First-principles data

Formula  Symmetry  Method  Average volume per atom [A^3/atom]
MgPbSn4Se6  P2/m  DFT (LDA)  25
GaZr<sub>2</sub>N  R-3m, no. 166  SevenNet-0 (machine-learned potential)  17